First-principles data

Formula, Case, Functional, Remark, Result
amorphous Al2O3 surface bearing 7.2 OH groups per nm², "reaction O-H* + RuCpEt(CO)2 → O-RuEt(CO)2* + CpH (RuCpEt(CO)2 = dicarbonyl(cyclopentadienyl)(ethyl)ruthenium), 1.11 nm² surface unit cell, gas-phase pressure of 10 Pa", transition-state theory on HSE06-D3(BJ)//r2SCAN+rVV10, r2SCAN+rVV10 missed its lab check on sticking probabilities; a higher saddle may lie on the way; includes a surface proton's move; one patch of a glass that a learned potential made; the slab has a lower form, "log10 of net reaction events per site per second at 150 °C, disregarding competing reactions -5.9; log10 of net reaction events per site per second at 250 °C, disregarding competing reactions -5.1; log10 of net reaction events per site per second at 350 °C, disregarding competing reactions -4.6; log10 of net reaction events per site per second at 450 °C, disregarding competing reactions -4.2"
"AlN(0001) with every outermost Al atom capped, 75% by NH2 and 25% by NH3", "reaction N-H* + Ru(PhEt)(Et-chd) → N-Ru(PhEt)(Et-chd·H)* (Ru(PhEt)(Et-chd) = (1-ethyl-1,4-cyclohexadiene)(ethylbenzene)ruthenium), 1.00 nm² surface unit cell, gas-phase pressure of 10 Pa", transition-state theory on rev-vdW-DF2//r2SCAN+rVV10, "this method missed its lab check on sticking probabilities; a lower path may exist; crowded by its periodic images; includes a surface proton's move; the polar slab has an unscreened field; the product can fall back, so it assumes a further step that takes 1 s; with estimated vibrations", "log10 of net reaction events per site per second at 150 °C, disregarding competing reactions -38.8; log10 of net reaction events per site per second at 250 °C, disregarding competing reactions -34.7; log10 of net reaction events per site per second at 350 °C, disregarding competing reactions -31.8; log10 of net reaction events per site per second at 450 °C, disregarding competing reactions -29.7"
amorphous SiO2 surface bearing 4.1 OH groups per nm², "reaction O-H* + Hf(NMe2)4 → O-Hf(NMe2)3* + HNMe2 (Hf(NMe2)4 = tetrakis(dimethylamido)hafnium) at a full inhibitor layer of butyltrihydroxysilane (bound by Si(nBu)(OH)3 + H* → SiC4H11O2* + H2O; 2.8 per nm²), less one molecule per cell,, 1.45 nm² surface unit cell, gas-phase pressure of 10 Pa", transition-state theory on optB88-vdW//r2SCAN+rVV10, "not checked against measurements; from a constrained structure, not a true saddle; one patch of a glass that a learned potential made; the slab has a lower form; with estimated vibrations", "log10 of net reaction events per site per second at 150 °C, disregarding competing reactions 4.1; log10 of net reaction events per site per second at 250 °C, disregarding competing reactions 4.1; log10 of net reaction events per site per second at 350 °C, disregarding competing reactions 4.0"
non-crystalline Si3N4 with 4.3 surface NH2 and 4.3 surface NH per square nanometer, "reaction N-H* + HfCp(NMe2)3 → N-Hf(C5H5)(NMe2)2* + HNMe2 (HfCp(NMe2)3 = (cyclopentadienyl)tris(dimethylamido)hafnium) at a full inhibitor layer of butanoic acid (bound by nPrCOOH + NH2* → C4H7O2* + NH3; 4.3 per nm²), 1.16 nm² surface unit cell, gas-phase pressure of 10 Pa", transition-state theory on rev-vdW-DF2//r2SCAN+rVV10, "not checked against measurements; from a constrained structure, not a true saddle; its edge-sharing tetrahedra may be unusually reactive; one patch of a glass that a learned potential made; the final products' energy is unknown; the slab has a lower form; with estimated vibrations", "log10 of net reaction events per site per second at 150 °C, disregarding competing reactions -65.0; log10 of net reaction events per site per second at 250 °C, disregarding competing reactions -53.4; log10 of net reaction events per site per second at 350 °C, disregarding competing reactions -45.5"
clean Ru(0001) surface, "reaction ethanedithiol → C2H5S2* + H* (by C-H scission; ethanedithiol = 1,2-ethanedithiol), 1.01 nm² surface unit cell, gas-phase pressure of 10 Pa", transition-state theory on rev-vdW-DF2//r2SCAN+rVV10, this method missed its lab check on sticking probabilities; with estimated vibrations, "log10 of net reaction events per site per second at 150 °C, disregarding competing reactions 4.4; log10 of net reaction events per site per second at 250 °C, disregarding competing reactions 4.4; log10 of net reaction events per site per second at 350 °C, disregarding competing reactions 4.3; log10 of net reaction events per site per second at 450 °C, disregarding competing reactions 4.3"
clean W(110) surface, "reaction MoOF4 → MoF4* + O* at a full inhibitor layer of bis(dimethylamino)dimethylsilane (bound by SiMe2(NMe2)2 → SiC4H12N* + C2H6N*; 1.3 per nm²), less one molecule per cell,, 1.48 nm² surface unit cell, gas-phase pressure of 10 Pa", transition-state theory on r2SCAN+rVV10, not checked against measurements; with estimated vibrations, "log10 of net reaction events per site per second at 250 °C, disregarding competing reactions 4.2; log10 of net reaction events per site per second at 400 °C, disregarding competing reactions 4.2; log10 of net reaction events per site per second at 550 °C, disregarding competing reactions 4.1"
clean TiN(100) surface, "reaction [C4H9O3P]H* + RuCp2 → [C4H9O3P]Ru(C5H5)* + CpH (RuCp2 = bis(cyclopentadienyl)ruthenium) at a full inhibitor layer of butylphosphonic acid (bound by BuPO3H2 → PC4H10O3* + ½ H2; 5.6 per nm²), less one molecule per cell,, 1.78 nm² surface unit cell, gas-phase pressure of 10 Pa", transition-state theory on optB88-vdW//r2SCAN+rVV10, not checked against measurements; with estimated vibrations, "log10 of net reaction events per site per second at 150 °C, disregarding competing reactions -22.7; log10 of net reaction events per site per second at 250 °C, disregarding competing reactions -18.3; log10 of net reaction events per site per second at 350 °C, disregarding competing reactions -15.3"
amorphous HfO2 with 6.7 OH per nm², "reaction O-H* + SiPh(OMe)3 → O-SiPh(OMe)2* + MeOH (SiPh(OMe)3 = trimethoxy(phenyl)silane), 1.19 nm² cell, gas at 10 Pa", transition-state theory on r2SCAN+rVV10, this method missed its lab check on sticking probabilities; includes a surface proton's move; one patch of a glass that a learned potential made; the saddle covers only part of the step, "log10 of net reaction events per site per second at 150 °C, disregarding competing reactions 4.1; log10 of net reaction events per site per second at 250 °C, disregarding competing reactions 4.0; log10 of net reaction events per site per second at 350 °C, disregarding competing reactions 3.0; log10 of net reaction events per site per second at 450 °C, disregarding competing reactions 2.0"
clean Mo(110) surface, "reaction MoCl5 → MoCl4* + Cl* at a full inhibitor layer of trimethylamine (bound by NMe3 → C3H8N* + ½ H2; 3.3 per nm²), 1.54 nm² surface unit cell, gas-phase pressure of 10 Pa", transition-state theory on r2SCAN+rVV10, "not checked against measurements; the inhibitors move aside, over an unknown barrier; the product can fall back, so it assumes a further step that takes 1 s; with estimated vibrations", "log10 of net reaction events per site per second at 250 °C, disregarding competing reactions 1.8; log10 of net reaction events per site per second at 400 °C, disregarding competing reactions 1.4; log10 of net reaction events per site per second at 550 °C, disregarding competing reactions 1.2"
amorphous TiO2 with 4.1 OH per nm², "reaction Ru(tmm)(CO)3 → Ru(tmm)(CO)2* + CO (Ru(tmm)(CO)3 = tricarbonyl(trimethylenemethane)ruthenium) at a full inhibitor layer of trimethoxy(propyl)silane (bound by Si(nPr)(OMe)3 + H* → SiC5H13O2* + CH4O; 2.0 per nm²), 1.46 nm² cell, gas at 10 Pa", transition-state theory on r2SCAN+rVV10, not checked against measurements; one patch of a glass that a learned potential made; with estimated vibrations, "log10 of net reaction events per site per second at 150 °C, disregarding competing reactions -16.8; log10 of net reaction events per site per second at 250 °C, disregarding competing reactions -13.8; log10 of net reaction events per site per second at 350 °C, disregarding competing reactions -11.7"
"H-terminated Si(100)-(2×1), one H per surface dimer atom", "reaction [C4H9O3P]H* + Ru(EtCp)2 → [C4H9O3P]Ru(EtCp)* + EtCpH (Ru(EtCp)2 = bis(ethylcyclopentadienyl)ruthenium) at a full inhibitor layer of butylphosphonic acid (bound by BuPO3H2 + H* → PC4H10O3* + H2; 5.1 per nm²), 1.18 nm² surface unit cell, gas-phase pressure of 10 Pa", transition-state theory on optB88-vdW//r2SCAN+rVV10, "not checked against measurements; from a constrained structure, not a true saddle; the final products' energy is unknown; with estimated vibrations", "log10 of net reaction events per site per second at 150 °C, disregarding competing reactions -73.3; log10 of net reaction events per site per second at 250 °C, disregarding competing reactions -60.0; log10 of net reaction events per site per second at 350 °C, disregarding competing reactions -50.8"
clean Cu(111) surface, "reaction [C5H4N]* + Hf(NMe2)4 → NMe2* + [C5H4N]Hf(NMe2)3* (Hf(NMe2)4 = tetrakis(dimethylamido)hafnium) at a full inhibitor layer of pyridine (bound by pyridine → C5H4N* + ½ H2; 4.7 per nm²), less one molecule per cell,, 1.48 nm² surface unit cell, gas-phase pressure of 10 Pa", transition-state theory on r2SCAN+rVV10, "not checked against measurements; from a constrained structure, not a true saddle; the final products' energy is unknown; with estimated vibrations", "log10 of net reaction events per site per second at 150 °C, disregarding competing reactions -21.7; log10 of net reaction events per site per second at 250 °C, disregarding competing reactions -18.6; log10 of net reaction events per site per second at 350 °C, disregarding competing reactions -16.5"
bare Co(0001), "reaction C6H6N* + H2 → aniline + H* at a full inhibitor layer of aniline (bound by aniline → C6H6N* + ½ H2; 2.0 per nm²), 1.47 nm² cell, gas at 10 Pa", transition-state theory on r2SCAN+rVV10, this method missed its lab check on layers' densities and losses; the loss may only thin the layer, "log10 of net reaction events per site per second at 150 °C, disregarding competing reactions -2.0; log10 of net reaction events per site per second at 250 °C, disregarding competing reactions -1.2; log10 of net reaction events per site per second at 350 °C, disregarding competing reactions -0.6; log10 of net reaction events per site per second at 450 °C, disregarding competing reactions -0.2"
amorphous Ta2O5 with 4.7 OH per nm², "reaction O-H* + MoO2(acac)2 → O-MoO(OH)(acac)2* (MoO2(acac)2 = bis(acetylacetonato)dioxomolybdenum), 1.27 nm² cell, gas at 10 Pa", transition-state theory on ωB97M-V//r2SCAN+rVV10, "r2SCAN+rVV10 missed its lab check on sticking probabilities; one patch of a glass that a learned potential made; the product can fall back, so it assumes a further step that takes 1 s; the slab has a lower form; with estimated vibrations", "log10 of net reaction events per site per second at 150 °C, disregarding competing reactions -13.0; log10 of net reaction events per site per second at 250 °C, disregarding competing reactions -10.9; log10 of net reaction events per site per second at 350 °C, disregarding competing reactions -11.7; log10 of net reaction events per site per second at 450 °C, disregarding competing reactions -12.6"